DFT results

r2SCAN+rVV10 gives WF₆ on fluorinated bixbyite In₂O₃(111) (10.1 F/nm²) (intact molecule, surface coverage 0.56 nm^-2) (remark: one of several forms of this termination; a bond of the surface opens) a shortest bond from adsorbate F to surface In of 2.26 Å, a shortest bond from adsorbate W to surface F of 2.02 Å and a largest change in W-F bond length on adsorption of 0.139 Å. rev-vdW-DF2 predicts that SiH₂CH₃ on PF₃-covered, Si-terminated CoSi₂(111) (PF₃ coverage 1.8 nm⁻²) (1.12 nm² of surface per periodic cell) has a net Bader charge on the adsorbate of -0.08 e, a work function change on adsorption of -0.44 eV and a highest harmonic wavenumber of the adsorbate of 3031 cm-1. HSE06 on r2SCAN geometries predicts that GaAs (F-43m) at a substitutional Hg doping level of 6.9×10²⁰ cm⁻³ (Ga-site dopant fraction x = 3.12%) (periodic neutral impurities, r2SCAN lattice of the undoped host, spin-orbit coupling neglected) (remark: not checked against measurements) has a number of free holes per dopant of 1 and a calculated band gap of the undoped host of 1.304 eV. HSE06-D3(BJ)//r2SCAN+rVV10 with a ωB97M-V cluster correction predicts that the etch step (*O)3SiCl + HF(g) → (*O)2SiClF + *OH (HF breaking the Si-O back bond) on (101) surface of α-cristobalite SiO₂ with 4.9 chlorine atoms per square nanometer (computational cell spanning 1.63 nm² in the surface plane) (remark: not checked against measurements) has an adsorption energy before reaction (negative if bound) of -0.21 eV and a reaction energy (from the separated reactants to the product) of 0.61 eV. r2SCAN+rVV10 gives initially clean ZrN(100) with 1.2 nm⁻² of N replaced, each by 2 O (simulation cell with a 0.84 nm² cross-section parallel to the surface) (remark: from a provisional projection) a mean ICOHP of the intact back bonds to N before the modification (surface Zr bonded to 1 O of the added atoms) of -3.51 eV and a mean ICOHP of the intact back bonds to N after the modification (surface Zr bonded to 1 O of the added atoms) of -3.74 eV. hybrid DFT (HSE06) gives the N-vacancy pair (N_{O}–Va_{Y}) in cubic yttria (charge -1, spin 1/2, on the Y site with 6 O at a mean 2.28 Å, about C1 symmetry, nucleus: Y with 6 O at 2.24 to 2.33 Å, 5.0 Å from the atom with the most spin) (remark: this charge is never the stable one) a net spin on the atom (in its Voronoi cell) of 0.001 electrons, a net p spin on the atom (in its PAW sphere) of 0.001 electrons and a net d spin on the atom (in its PAW sphere) of 0.001 electrons. r2SCAN+rVV10 gives the reaction O-H* + [Cu(iPr-amd)]2 → O-Cu2(iPr-amd)* + HiPr-amd (first ligand exchange; iPr-amd = N,N'-diisopropylacetamidinato) on OH-terminated α-Al₂O₃(0001) with a bridging-OH coverage of 15.3 per nm² (cell cross-section 1.37 nm² parallel to the surface) (remark: this method missed its lab check on barriers) an activation barrier (from the adsorbed state) of 1.57 eV, a transition-state energy (relative to the separated reactants) of -0.10 eV, a reverse barrier (from the adsorbed products) of 0.37 eV and an overall barrier (largest rise from any state to a later one, desorption included) of 1.69 eV. DFT (r2SCAN) predicts that an O atom (of a hydroxyl; neighbours Zn at 2.00 Å (which has 5 O), In at 2.24 Å (6 O), In at 2.32 Å (6 O); H at 0.990 Å; 0.99 Å from the defect) at interstitial H (charge +1; as a hydroxyl; nearest metals Zn at 2.5 Å, In at 2.8 Å, In at 2.9 Å, In at 3.0 Å and In at 3.0 Å) in amorphous In-Ga-Zn oxide (In:Ga:Zn = 10:1:1) (remark: not checked against measurements; a learned potential made the glass; the structure isn't a minimum in HSE06; includes a lasting rearrangement of the glass; without the cell's charged background, about 0.2 eV higher per unit of positive charge; with the core hole its sign may differ) has an initial-state O 1s binding-energy shift (relative to its element's mean in the defect-free film) of 0.66 eV and an initial-state O 1s binding-energy shift (relative to the same atom without the defect) of 1.06 eV. LAK on r2SCAN geometries predicts that an O atom (bonded to 1 In and 2 Ga; 3.29 Å from the defect) at interstitial H (charge -1; as H on metal; nearest metals Ga at 1.6 Å, In at 2.1 Å, Ga at 3.0 Å, Ga at 3.0 Å and Ga at 3.3 Å) in a-In-Ga-O (cation ratio In:Ga = 1:5) (remark: such values missed their lab check; a learned potential made the glass; usually not the lowest form at this charge) has a quadrupole coupling C_Q of ¹⁷O of 5.90 MHz. optB86b-vdW predicts that a SnS₂-supported ZrSSe layer (S-Zr-Se bottom to top) in AbC AbC registry (bottom-up stacking notation, uppercase anions, strained into a commensurate 1×1 cell) (remark: not checked against measurements; sensitive to the choice of valence shells) has an interlayer spacing between the facing atomic planes of 2.919 Å. transition-state theory on PBEsol with r2SCAN+rVV10's prefactor predicts that Nb adatom at a close-packed Pt(100) step (remark: the same calculation in r2SCAN+rVV10 missed its lab check on barriers; the adatom is metastable, as it's lower once it enters or rearranges the surface; the prefactor is assumed, and may be tenfold off) has a rate per path of descending the step by exchange (25 °C) of 1e+08 s⁻¹, a rate per path of descending the step by exchange (100 °C) of 8.4e+08 s⁻¹, a rate per path of descending the step by exchange (250 °C) of 9.1e+09 s⁻¹ and a rate per path of descending the step by exchange (400 °C) of 3.4e+10 s⁻¹. DFT (r2SCAN) predicts that an In atom (bonded to 6 O; 3.93 Å from the defect) (the higher in coupling of 2 such) at an O vacancy with one H 2.8 Å away (charge -1; as H on metal; the missing O was bonded to 2 In, 1 Ga and 1 Zn; the metals nearest to the vacant site are In at 1.5 Å, In at 2.1 Å, Zn at 2.2 Å, Ga at 2.2 Å and Ga at 3.4 Å) in amorphous 3:1:2 indium-gallium-zinc oxide (remark: such values missed their lab check, which had only other elements; a learned potential made the glass; metals trap two of the electrons, and in HSE06 such forms are almost never as stable as charge +1) has a quadrupole coupling C_Q of ¹¹⁵In of 390 MHz and a field-gradient asymmetry η of 0.89.